r2SCAN+rVV10 gives monoclinic (P21/c) HfO2 with Y on 6.25% and Si on 3.12% of cation sites and compensating vacancies on 1.56% of O sites (relaxed lattice parameters and positions (zero stress), one Hf29Y2SiO63 SQS, no configurational averaging) (remark: not checked against measurements) a shortest lattice parameter of the pseudocubic cell of 5.118 Å, an intermediate-length cell edge in the pseudocubic setting of 5.175 Å and a length of the longest pseudocubic cell edge of 5.305 Å.

LAK ΔSCF on r2SCAN geometries gives an In atom (with a share of the trapped electrons; neighbours O at 2.14, 2.23, 2.23, 2.26 and 2.48 Å; nearest metal Zn at 3.07 Å; 3.73 Å from the defect) at interstitial H (charge -1; as a hydroxyl; nearest metals Zn at 2.6 Å, In at 2.7 Å, In at 2.8 Å, Zn at 2.9 Å and In at 3.1 Å) in amorphous In-Zn-O with In:Zn = 2:1 (remark: not checked against measurements; a learned potential made the glass; it may ionize in a larger cell; metals trap two of the electrons, and in HSE06 such forms are almost never as stable as charge +1; without the cell's charged background, about 0.2 eV higher per unit of positive charge) an In 3d core-level shift (CLS) from the mean In binding energy in the pristine film of -0.30 eV.